DFT results

DFT-r2SCAN run on scandium hafnium niobium nitride Sc3Hf4NbN8 [R-3m] finished: Drude plasma energy ħΩ_p = 5.36 eV, rms Fermi velocity ⟨v_F²⟩^(1/2) = 7.36 ×10⁵ m/s, ρλ = 13.1 ×10⁻¹⁶ Ω m², smallest principal plasma frequency = 5.24 eV, maximum plasma frequency = 5.57 eV, product of resistivity and electron mean free path along the most favourable axis = 12.2 ×10⁻¹⁶ Ω m²
DFT-r2SCAN run on Y3Mg2RuIr2Zn [Amm2] (remark: metallic, and in good metals electrons carry most of the heat) finished: Pugh's ratio B/G = 2.51, longitudinal sound velocity vL = 4.40 km/s, transverse speed of sound = 2.24 km/s, Debye velocity = 2.51 km/s, TD = 276 K, amorphous limit of the lattice thermal conductivity = 0.67 W m⁻¹ K⁻¹
r2SCAN+rVV10 run on Cs5AsP4S12 [P4_2/m] finished: rate of change of the band gap with pressure = -91.4 meV/GPa, computed slope of Eg versus the natural logarithm of volume = 1.26 eV, computed dE_g^dir/d ln V = 1.46 eV, bulk modulus = 13.7 GPa
r2SCAN+U+rVV10 run on CrSbO2F6 [P-1] finished: rate of change of the band gap with pressure = -0.9 meV/GPa, computed slope of Eg versus the natural logarithm of volume = 0.02 eV, computed dE_g^dir/d ln V = -0.05 eV, d(log moment)/d(log volume) = -0.10, bulk modulus = 21.5 GPa
DFT-r2SCAN run on ScAg2Zn intermetallic [F-43m] finished: cell volume per atom = 17.4 Å³ per atom
r2SCAN+rVV10 run on strontium aluminum selenide SrAl4Se7 [Pmn2_1] finished: ΔEf = -1.22 eV per atom
DFT-r2SCAN run on molybdenum rhodium boride Mo2RhB2 [Immm] finished: unscreened Drude ħω_p = 4.33 eV, minimum unscreened ħω_p over polarizations = 3.53 eV, αs (opaque sample) = 38 %, visible light transmission (VLT) through a 10 nm film = 15 %, width of the hyperbolic frequency range = 0.00 eV, avg. Im ε_inter for λ from 800 to 2500 nm = 46
DFT-r2SCAN run on MgAu7Ga2Bi2 [C2/m] finished: ε1 at 633 nm = -23, imaginary part of the dielectric function at 633 nm = 17
DFT-HSE06 run on C16H28CoN10O10 [P-1] finished: computed smallest valence-to-conduction band separation at the same k-point = 4.72 eV
DFT-r2SCAN run on stibiocolumbite (NbSbO4) finished: energy offset between the first and second valence bands = 0.07 eV
r2SCAN+U run on strontium nickel zirconium oxide Sr2NiZrO6 [Fm-3m] finished: avg. Bader charge (Sr) = 1.63 e, avg. Bader charge (Ni) = 1.62 e, avg. Bader charge (Zr) = 2.57 e, avg. Bader charge (O) = -1.24 e
r2SCAN+rVV10 run on GaSbCl6 [P2_1/c] finished: B0 = 11 GPa